Q: What does r2SCAN give for LaMg2Zn (space group F-43m)?
A: The partial DOS of La 5d states at E<sub>F</sub> per eV and La atom is 0.90, the partial DOS of La 4f states at E<sub>F</sub> per eV and La atom is 0.13 and the partial DOS of Zn 3d states at E<sub>F</sub> per eV and Zn atom is 0.009.

Q: What does r²SCAN+rVV10 give for Rb<sub>4</sub>RhSbCl<sub>12</sub> (space group P4/mmm, No. 123)?
A: The effective hole mass parallel to the ab plane is 2.1 m₀.